DFT results

Compound, Symmetry, Functional, Result, experimental value
Pd4In3Al, P4/mmm, SevenNet-0 (machine-learned potential), polycrystalline shear modulus in the Voigt-Reuss-Hill approximation 19.03 GPa; VRH Young's modulus 54.47 GPa; stiffness matrix element C11 139.0 GPa; stiffness matrix element C12 121.9 GPa; stiffness matrix element C13 130.1 GPa; stiffness matrix element C33 164.8 GPa, -
Mg₂SnSiN₄, "P222₁, No. 17", PET-MAD-S 1.6+D3(BJ) (machine-learned potential), polycrystalline shear modulus in the Voigt-Reuss-Hill approximation 84.96 GPa; VRH Young's modulus 215.2 GPa; isotropic Poisson ratio (VRH) 0.267, -
CrCo₅, "Cm, No. 8", MACE-MPA-0 (machine-learned potential), polycrystalline shear modulus in the Voigt-Reuss-Hill approximation 96.67 GPa; VRH Young's modulus 251.3 GPa; isotropic Poisson ratio (VRH) 0.300; longitudinal wave speed c_L in a polycrystal 6.163 km/s; polycrystalline shear wave velocity 3.295 km/s; elastic Debye temperature θ_D 496.1 K, -
Th₃ZrN₄I₄, "I4mm, No. 107", SevenNet-l3i5+D3(BJ) (machine-learned potential), polycrystalline shear modulus in the Voigt-Reuss-Hill approximation 19.24 GPa; VRH Young's modulus 48.82 GPa; highest phonon frequency at q = 0 for the cell used in the calculation 675.7 cm-1; isotropic Poisson ratio (VRH) 0.269, -
PbSiO₃ (lead metasilicate), "Pm-3m, No. 221", vdW-DF, polycrystalline shear modulus in the Voigt-Reuss-Hill approximation 107.5 GPa; VRH Young's modulus 268.6 GPa; stiffness matrix element C11 237.6 GPa; stiffness matrix element C12 148.6 GPa; stiffness matrix element C44 191.4 GPa; isotropic Poisson ratio (VRH) 0.249, PbSiO3 (amorphous): Young's modulus = 44.08 GPa
MgCu₂SiS₂Se₂, "Fmm2, No. 42", MACE-MPA-0 (machine-learned potential), polycrystalline shear modulus in the Voigt-Reuss-Hill approximation 22.65 GPa; VRH Young's modulus 60.76 GPa; isotropic Poisson ratio (VRH) 0.342; longitudinal wave speed c_L in a polycrystal 4.837 km/s; polycrystalline shear wave velocity 2.373 km/s; elastic Debye temperature θ_D 288.9 K, -
La₅YNi₄Au₄, "P-1, No. 2", MACE-MPA-0 (machine-learned potential), polycrystalline shear modulus in the Voigt-Reuss-Hill approximation 18.99 GPa; VRH Young's modulus 51.73 GPa; highest phonon frequency at q = 0 for the cell used in the calculation 184.9 cm-1; formation energy referenced to the C2/m phases of La₃Ni₂Au₂ and Y₃Ni₂Au₂ 7.446 meV atom⁻¹; isotropic Poisson ratio (VRH) 0.362; longitudinal wave speed c_L in a polycrystal 3.134 km/s, -
Sr₂Ba₃CaN₂Sb₂, "Fmmm, No. 69", PBEsol, polycrystalline shear modulus in the Voigt-Reuss-Hill approximation 34.97 GPa; VRH Young's modulus 83.95 GPa; highest phonon frequency at q = 0 for the cell used in the calculation 370.7 cm-1; formation energy referenced to the P4/mmm phases of SrCa₂NSb and SrBa₂NSb 16.35 meV atom⁻¹; isotropic Poisson ratio (VRH) 0.200; longitudinal wave speed c_L in a polycrystal 4.243 km/s, -
KNaTeBr₆, "P312, No. 149", PBEsol, polycrystalline shear modulus in the Voigt-Reuss-Hill approximation 3.23 GPa; VRH Young's modulus 8.70 GPa; stiffness matrix element C11 17.00 GPa; stiffness matrix element C12 10.60 GPa; stiffness matrix element C13 6.74 GPa, -
InAlBSb₃, "Imm2, No. 44", PET-MAD-S 1.6 (machine-learned potential), polycrystalline shear modulus in the Voigt-Reuss-Hill approximation 29.88 GPa; VRH Young's modulus 76.55 GPa; isotropic Poisson ratio (VRH) 0.281; Vickers hardness H_V from an empirical formula 4.511 GPa; longitudinal wave speed c_L in a polycrystal 4.295 km/s; polycrystalline shear wave velocity 2.370 km/s, -
Bi₅SbSe₃Te₆, "Cm, No. 8", rVV10, polycrystalline shear modulus in the Voigt-Reuss-Hill approximation 18.27 GPa; VRH Young's modulus 46.17 GPa; isotropic Poisson ratio (VRH) 0.264, -
Pd2Pt6In, Imm2, SevenNet-0 (machine-learned potential), polycrystalline shear modulus in the Voigt-Reuss-Hill approximation 41.93 GPa; VRH Young's modulus 118.0 GPa; highest phonon frequency at q = 0 for the cell used in the calculation 144.6 cm-1; formation energy referenced to the I4/mmm phases of Pt₈In and Pd₈In -21.85 meV atom⁻¹; isotropic Poisson ratio (VRH) 0.407; longitudinal wave speed c_L in a polycrystal 3.945 km/s, -
Yb₃GdCu₈, "P-4m2, No. 115", MACE-MPA-0 (machine-learned potential), polycrystalline shear modulus in the Voigt-Reuss-Hill approximation 26.63 GPa; VRH Young's modulus 71.07 GPa; highest phonon frequency at q = 0 for the cell used in the calculation 211.1 cm-1; isotropic Poisson ratio (VRH) 0.334; longitudinal wave speed c_L in a polycrystal 3.316 km/s; polycrystalline shear wave velocity 1.655 km/s, -
Y3ScAl4, Im-3m, SevenNet-0 (machine-learned potential), polycrystalline shear modulus in the Voigt-Reuss-Hill approximation 18.29 GPa; VRH Young's modulus 50.24 GPa; highest phonon frequency at q = 0 for the cell used in the calculation 224.0 cm-1; formation energy referenced to the Pm-3m phases of YAl and ScAl 22.02 meV atom⁻¹; isotropic Poisson ratio (VRH) 0.373, -
Ru₂CoNi₂Al₅, "P4mm, No. 99", MACE-MPA-0 (machine-learned potential), polycrystalline shear modulus in the Voigt-Reuss-Hill approximation 100.9 GPa; VRH Young's modulus 254.2 GPa; stiffness matrix element C11 293.5 GPa; stiffness matrix element C12 130.1 GPa; stiffness matrix element C13 110.1 GPa; stiffness matrix element C33 300.6 GPa, -
MgAgInS₃, "Cm, No. 8", PET-OMat-S (machine-learned potential), polycrystalline shear modulus in the Voigt-Reuss-Hill approximation 15.88 GPa; VRH Young's modulus 43.19 GPa; highest phonon frequency at q = 0 for the cell used in the calculation 348.5 cm-1; isotropic Poisson ratio (VRH) 0.360; longitudinal wave speed c_L in a polycrystal 4.327 km/s; polycrystalline shear wave velocity 2.025 km/s, -
Ba₂MgSn₂, "C2/m, No. 12", PET-OMat-S (machine-learned potential), polycrystalline shear modulus in the Voigt-Reuss-Hill approximation 19.02 GPa; VRH Young's modulus 46.70 GPa; highest phonon frequency at q = 0 for the cell used in the calculation 209.5 cm-1; isotropic Poisson ratio (VRH) 0.228; longitudinal wave speed c_L in a polycrystal 3.300 km/s; polycrystalline shear wave velocity 1.959 km/s, -
NiC2N2SeS, Cm, r2SCAN+rVV10, polycrystalline shear modulus in the Voigt-Reuss-Hill approximation 13.97 GPa; VRH Young's modulus 36.01 GPa; largest on-site spin moment 1.435 μB; formation energy referenced to the C2/m phases of NiC₂N₂S₂ and NiC₂N₂Se₂ 2.767 meV atom⁻¹; isotropic Poisson ratio (VRH) 0.289, -
Hf₄NbVGe₄, "P4/m, No. 83", PET-OMat-S (machine-learned potential), polycrystalline shear modulus in the Voigt-Reuss-Hill approximation 87.54 GPa; VRH Young's modulus 219.3 GPa; highest phonon frequency at q = 0 for the cell used in the calculation 270.1 cm-1; formation energy referenced to the P4/mbm phases of Hf₂NbGe₂ and Hf₂VGe₂ 2.584 meV atom⁻¹; isotropic Poisson ratio (VRH) 0.253; longitudinal wave speed c_L in a polycrystal 4.975 km/s, -
CsRbK₂Sr₄Bi₄, "I4mm, No. 107", PET-OMat-S (machine-learned potential), polycrystalline shear modulus in the Voigt-Reuss-Hill approximation 4.59 GPa; VRH Young's modulus 12.38 GPa; highest phonon frequency at q = 0 for the cell used in the calculation 137.7 cm-1; formation energy referenced to the P4mm phases of RbKSr₂Bi₂ and CsKSr₂Bi₂ 0.223 meV atom⁻¹; isotropic Poisson ratio (VRH) 0.348; longitudinal wave speed c_L in a polycrystal 2.163 km/s, -
CoCu₇, "P2₁/m, No. 11", MACE-MPA-0 (machine-learned potential), polycrystalline shear modulus in the Voigt-Reuss-Hill approximation 51.64 GPa; VRH Young's modulus 137.6 GPa; isotropic Poisson ratio (VRH) 0.332; longitudinal wave speed c_L in a polycrystal 4.832 km/s; polycrystalline shear wave velocity 2.423 km/s; elastic Debye temperature θ_D 354.5 K, -
TiMnRhGe, "F-43m, No. 216", PET-OMat-S (machine-learned potential), polycrystalline shear modulus in the Voigt-Reuss-Hill approximation 103.1 GPa; VRH Young's modulus 262.1 GPa; stiffness matrix element C11 339.1 GPa; stiffness matrix element C12 116.8 GPa; stiffness matrix element C44 98.07 GPa; isotropic Poisson ratio (VRH) 0.271, -
Ti₂Pt₂S₆TeSe, "P1, No. 1", rVV10, polycrystalline shear modulus in the Voigt-Reuss-Hill approximation 22.76 GPa; VRH Young's modulus 57.73 GPa; highest phonon frequency at q = 0 for the cell used in the calculation 391.5 cm-1; formation energy referenced to the Cm phases of TiPtS₃Se and TiPtS₃Te 0.079 meV atom⁻¹; isotropic Poisson ratio (VRH) 0.268, -
In₂SnBr₂I₂, "C2/m, No. 12", PET-OMat-S (machine-learned potential), polycrystalline shear modulus in the Voigt-Reuss-Hill approximation 4.22 GPa; VRH Young's modulus 11.28 GPa; isotropic Poisson ratio (VRH) 0.335; longitudinal wave speed c_L in a polycrystal 1.933 km/s; polycrystalline shear wave velocity 0.962 km/s; elastic Debye temperature θ_D 94.27 K, -